Simulation summary

r²SCAN run on cubic SrTiO3 [Pm-3m], Rh on Ti's site (remark: the spin is unsure) finished: on-site magnetic moment of Rh in the 0 charge state, integrated over the PAW sphere = 0.62 Bohr magnetons